Computed values

Formula	Space group	System	Theory	Remark	Result
Nb2Ni3Si	P63/mmc	(10-10) surface, 12.5 Å film	r2SCAN meta-GGA	-	electronic density of states near the Fermi level (within about 0.2 eV) 1.293 states/eV per atom
Ti2Ru3Ga(110) surface	P4/mmm	8.6 Å film	PET-OMat-S (machine-learned potential)	-	surface energy 2.3 J/m2
Bi2AsSe	R-3m	-	DFT (PBEsol)	-	electronic density of states near the Fermi level (within about 0.2 eV) 0.496 states/eV per atom; average band velocity magnitude at E_F 9.159 10⁵ m/s
K3NbO2S2	Fmm2	-	DFT (PBEsol)	-	Debye temperature Θ_D from the average sound velocity 212.5 K
Sr3Al3SiGeNbO14	P3	-	r2SCAN meta-GGA	doubtful	directionally averaged hole effective mass (harmonic mean) 2.976 m0
InGa2BAs4(010) surface	Cm	5.9 Å film	DFT-LDA	-	ionization potential (IP) 5.2 eV
Rb2SrCaAs2	P-4m2	Si substituting for As, 1 in 8	DD-PBE0	doubtful: differences from other cells or methods may come from unequal k-meshes, smearings or other settings	maximum local spin moment 0.476 Bohr magnetons
TlOCl	Pmmn	freestanding sheet, 1 layer	r2SCAN+rVV10	-	cleavage energy 0.2 J/m2
Ge7Si3C4	Cm	neutral Ge vacancy (site 5 of 7), 42-atom cell, from the pure elements	DFT (PBEsol)	-	energy of formation -1.3 eV
InGaSe2	P3m1	neutral Ga vacancy (site 2 of 2), 32-atom cell, from the pure elements	DFT-LDA	doubtful: it includes the strain energy of another functional's geometry	energy of formation 2.4 eV
ScAlN2	C2/m	P substituting for N (site 1 of 4), 1 in 16	PET-OMAD-S (machine-learned potential)	-	substitution energy E_sub 4.2 eV
Ta4W3Mo4(110) surface	C2/m	13.3 Å film	EAM (force field)	-	surface energy 2.4 J/m2
MgSe	P42/mnm	Bi substituting for Se, 1 in 16	PET-OMat-S (machine-learned potential)	-	substitution energy E_sub 3.5 eV
ADP (H6PNO4)	I-42d	silicon-for-phosphorus substitution (Si_P), 1 in 4	vdW-DF-cx	-	total magnetization of the cell 1 Bohr magnetons
pyrite-type PdSe2	-	vanadium-for-palladium substitution, 1 in 8	DFT (PBEsol)	-	electronic density of states near the Fermi level (within about 0.4 eV) 0.610 states/eV per atom
HfSnO4	Pmmm	lanthanum-for-hafnium substitution (La_Hf) (site 2 of 2), 1 in 4	r2SCAN meta-GGA	-	unit-cell edge length a 3.281 angstrom; unit-cell parameter b 6.878 angstrom; unit-cell edge length c 6.950 angstrom; average distance from the dopant site to its 6 nearest neighbors 2.315 angstrom; per-atom volume change ΔV/V_0 5.864 %